{"compound": "TiSi2-type TiGe2", "system": "(010) in-plane biaxial strain of -0.5%", "method": "WC", "density of states within about 0.2 eV of the Fermi energy [states/eV per atom]": 0.364}
{"compound": "Ni4Co4Mn", "space_group": "I4/mmm, #139", "method": "HSE06", "density of states within about 0.2 eV of the Fermi energy [states/eV per atom]": 0.200, "spin polarization near the Fermi level [%]": 11.23, "maximum atom-resolved spin moment [Bohr magnetons]": 4.045}
{"compound": "AlZnY", "space_group": "P63/mmc, #194", "system": "(0001) in-plane biaxial strain of -3.6%", "method": "LDA", "remark": "doubtful: the average over energy may be far from the value at the Fermi level itself, and can even change the other way", "density of states within about 0.2 eV of the Fermi energy [states/eV per atom]": 0.620}
{"compound": "NiAgS2", "space_group": "P63/mmc, #194", "system": "(0001) in-plane biaxial strain of +2.25%, no out-of-plane cell relaxation", "method": "PBEsol", "density of states within about 0.2 eV of the Fermi energy [states/eV per atom]": 0.649, "E(ε) − E(0) [meV/atom]": 8.668, "mean biaxial stress (tension positive) [GPa]": 3.647}
{"compound": "RhIrTa6", "space_group": "Pm-3, #200", "system": "in the Mo6IrRh lattice", "method": "r²SCAN", "density of states within about 0.2 eV of the Fermi energy [states/eV per atom]": 0.418}
{"compound": "ReW8", "space_group": "I4/mmm, #139", "method": "HSE06", "density of states within about 0.2 eV of the Fermi energy [states/eV per atom]": 0.438}
{"compound": "CoIr2W", "space_group": "Ama2, #40", "method": "LDA", "density of states within about 0.2 eV of the Fermi energy [states/eV per atom]": 0.756, "maximum atom-resolved spin moment [Bohr magnetons]": 0.000}
{"compound": "ZnHgCdTe3", "space_group": "I4mm, #107", "system": "1 GPa", "method": "HSE06", "density of states within about 0.2 eV of the Fermi energy [states/eV per atom]": 0.307}
{"compound": "rocksalt InP", "system": "(001) in-plane biaxial strain of -1.5%", "method": "AM05", "density of states within about 0.2 eV of the Fermi energy [states/eV per atom]": 0.535, "Fermi velocity averaged over the Fermi surface [10⁵ m/s]": 7.346, "E(ε) − E(0) [meV/atom]": 5.062, "mean biaxial stress (tension positive) [GPa]": -2.900}
{"compound": "Ni5Ti", "space_group": "C2/m, #12", "method": "vdW-DF-cx", "density of states within about 0.2 eV of the Fermi energy [states/eV per atom]": 1.063}
{"compound": "ZnSc2S", "space_group": "Cmcm, #63", "method": "PBEsol", "density of states within about 0.2 eV of the Fermi energy [states/eV per atom]": 0.619}
{"compound": "Ru3Pt", "space_group": "I4/mmm", "system": "on the lattice of Co3Pt", "method": "r²SCAN", "density of states within about 0.2 eV of the Fermi energy [states/eV per atom]": 0.745}